Simulation summary

- TiO₂-terminated (001) surface of tetragonal SrTiO₃, bare before adsorbing 14.9 HF per nm², cell area 1.21 nm²: r2SCAN+rVV10 (remark: a rebuilt layer, which a real surface needn't reach; from a provisional projection) initial mean ICOHP of the O–Sr back bonds that survive modification, for surface O that ends up lifted and bonded to 2 added H -0.56 eV, mean ICOHP of unbroken O–Sr backbonds after surface modification (lifted surface O bound to 2 added H) -1.19 eV